crystal	symmetry	method	density of states N(E) averaged over approximately EF ± 0.4 eV [states/eV per atom]	highest zone-center phonon frequency of the computed cell [1/cm]
orthorhombic Nb-Ag compound Nb3Ag2	Fmmm	DFT-r2SCAN	0.613	246.0